Calculated properties

Task: estimate the DFT-r2SCAN result for SrCa3Ru4O12 in Pm, no. 6.
Answer: plasma frequency 2.41 eV, rms Fermi velocity 2.78 ×10⁵ m/s, resistivity times mean free path 26.0 ×10⁻¹⁶ Ω m², lowest plasma frequency 2.30 eV, highest plasma frequency 2.49 eV and resistivity times mean free path along best axis 24.6 ×10⁻¹⁶ Ω m²

Q: What does DFT-r2SCAN give for NdCrB4 in Pbam, no. 55?
A: The volume is 10.5 Å³ per atom.

Task: estimate the DFT-r2SCAN result for Th3MoN6 in Cmc2_1, no. 36.
Answer: calculated least direct gap with spin-orbit coupling 2.54 eV

Task: estimate the DFT-r2SCAN result for NaCuHfTe2S in Cmcm, no. 63.
Answer: field gradient Vzz (Na) -0.28 ×10²¹ V/m², field gradient's asymmetry (Na) 0.62, quadrupole coupling size (Na) 0.711 MHz, highest NQR line (Na) 0.378 MHz, field gradient Vzz (Cu) 2.61 ×10²¹ V/m² and field gradient's asymmetry (Cu) 0.86